The band of the O-H stretch of hydrogen-bonded OH bonded to Si (the lower in wavenumber of 2 such; one mode per cell) at the reacting site before the step Zr-O-H* + HfCl4 → Zr-O-HfCl3* + HCl (earlier: ZrCl4 binds at O-H and loses Cl as HCl, then H2O replaces the grafted group's Cl with OH, releasing HCl (three times)) on alpha-cristobalite SiO2 (101) surface carrying 4.9 × 10¹⁴ single silanols/cm² (lateral cell size 1.6 nm²) was studied in GGA-PBEsol (remark: not checked against measurements), where its infrared intensity (per cell, field normal to the surface) equals 140 km/mol.